CHfN₃Na (Cmme) | G0W0@r2SCAN | electrons' onset of fast impact ionisation by G0W0 6.9 eV | theoretical band gap by G0W0, as the ionisation rates use it 2.95 eV | holes' onset of fast impact ionisation by G0W0 12.5 eV | lifetime of electrons 15 eV above the conduction bottom by G0W0 0.78 fs
moly disulfide (P6₃/mmc) | G0W0@r2SCAN | electrons' onset of fast impact ionisation by G0W0 3.8 eV | theoretical band gap by G0W0, as the ionisation rates use it 1.22 eV | holes' onset of fast impact ionisation by G0W0 4.7 eV | lifetime of electrons 15 eV above the conduction bottom by G0W0 0.48 fs
K₄Mg₂Si₄TiZr (P-42m) | G0W0@r2SCAN | electrons' onset of fast impact ionisation by G0W0 2.3 eV | holes' onset of fast impact ionisation by G0W0 1.8 eV | lifetime of electrons 15 eV above the conduction bottom by G0W0 0.32 fs | theoretical band gap by G0W0, as the ionisation rates use it 0.90 eV
H₄N₃Sr₂Y₃ (I4/mmm) | G0W0@r2SCAN | electrons' onset of fast impact ionisation by G0W0 6.8 eV | theoretical band gap by G0W0, as the ionisation rates use it 1.53 eV | holes' onset of fast impact ionisation by G0W0 12.0 eV | lifetime of electrons 15 eV above the conduction bottom by G0W0 0.59 fs
NaScSi (P4/nmm) | G0W0@r2SCAN | electrons' onset of fast impact ionisation by G0W0 2.7 eV | theoretical band gap by G0W0, as the ionisation rates use it 1.10 eV | holes' onset of fast impact ionisation by G0W0 1.5 eV | lifetime of electrons 15 eV above the conduction bottom by G0W0 0.27 fs
Bi₂HfO₄S (Pc) | G0W0@r2SCAN | electrons' onset of fast impact ionisation by G0W0 8.4 eV | theoretical band gap by G0W0, as the ionisation rates use it 1.98 eV | holes' onset of fast impact ionisation by G0W0 5.6 eV | lifetime of electrons 15 eV above the conduction bottom by G0W0 0.81 fs
SrGaP (Pnma) | G0W0@r2SCAN | electrons' onset of fast impact ionisation by G0W0 3.3 eV | holes' onset of fast impact ionisation by G0W0 3.9 eV | lifetime of electrons 15 eV above the conduction bottom by G0W0 0.34 fs | theoretical band gap by G0W0, as the ionisation rates use it 0.90 eV
Ba2PbTiO6 (Amm2) | G0W0@r2SCAN | electrons' onset of fast impact ionisation by G0W0 11.0 eV | theoretical band gap by G0W0, as the ionisation rates use it 1.85 eV | holes' onset of fast impact ionisation by G0W0 3.7 eV | lifetime of electrons 15 eV above the conduction bottom by G0W0 1.53 fs
zinc-blende InP (F-43m) | G0W0@r2SCAN | electrons' onset of fast impact ionisation by G0W0 5.9 eV | holes' onset of fast impact ionisation by G0W0 5.0 eV | lifetime of electrons 15 eV above the conduction bottom by G0W0 0.50 fs | theoretical band gap by G0W0, as the ionisation rates use it 1.63 eV [lab value: band gap = 1.35 eV (sphalerite, at Γ)]
Cs₂GeHg (Cmcm) | G0W0@r2SCAN | electrons' onset of fast impact ionisation by G0W0 2.6 eV | holes' onset of fast impact ionisation by G0W0 1.5 eV | lifetime of electrons 15 eV above the conduction bottom by G0W0 0.56 fs | theoretical band gap by G0W0, as the ionisation rates use it 0.71 eV